Simulation summary

Ta$_3$MgC [No. 221] by LDA => enthalpy of formation 0.0 eV atom⁻¹
Co$_3$Ni [No. 221] by LDA => enthalpy of formation 0.0 eV atom⁻¹
LiSr2CuSb2 [P-6m2] by LDA (remark: doubtful: it includes the strain energy of another functional's geometry) => enthalpy of formation -0.8 eV atom⁻¹
Ga$_2$InAs$_3$ [No. 119] by HSE06 (remark: doubtful: it includes the strain energy of another functional's geometry) => enthalpy of formation -0.4 eV atom⁻¹
TiLa$_2$SrO$_6$ [No. 148] by HSE06 => enthalpy of formation -3.3 eV atom⁻¹
NaK$_5$O$_2$Po [No. 123] by r2SCAN => enthalpy of formation -1.1 eV atom⁻¹
B$_4$P$_2$AsSb [No. 25] by AM05 (remark: doubtful: it includes the strain energy of another functional's geometry) => enthalpy of formation 0.0 eV atom⁻¹
Zn4SSe2Te [C2/m] by HSE06 => enthalpy of formation -0.5 eV atom⁻¹
WMo5Al2 [P-4m2] by LDA+SOC (remark: doubtful: it includes the strain energy of another functional's geometry) => enthalpy of formation -0.2 eV atom⁻¹
VAlGe [No. 129] by r2SCAN => enthalpy of formation -0.3 eV atom⁻¹
PbSnSSe [P2/m] by optB88-vdW => enthalpy of formation -0.6 eV atom⁻¹
In$_2$Ba [No. 227] by PBEsol+D3(BJ) => enthalpy of formation -0.5 eV atom⁻¹